At the LDA level, a neutral S antisite on the Se site in ZrHfS$_{2}$Se$_{2}$ in P$\bar{3}$m1, no. 164 (24-atom supercell, referenced to the pure elements) (remark: doubtful: it includes the strain energy of another functional's geometry) shows a defect formation energy of -0.55 eV.
At the HSE level, a (10$\bar{1}$0)-oriented film of CdSe (approximately 8 Å thick, with S on the outermost Se sites) shows an ionization energy of 6.55 eV.
According to GGA-PBE, Cl at the C position in Zr$_{2}$CN in R$\bar{3}$m, no. 166 (1/8 substitution) (remark: doubtful: it includes the strain energy of another functional's geometry) has a substitution energy of 0.92 eV.
According to PW91, the (1 0 0) face of GeSc$_{2}$SeTe$_{3}$ in Imm2, no. 44 (14.3-Å-thick slab) (remark: doubtful: it includes the strain energy of another functional's geometry) has a surface energy of 0.18 J/m2.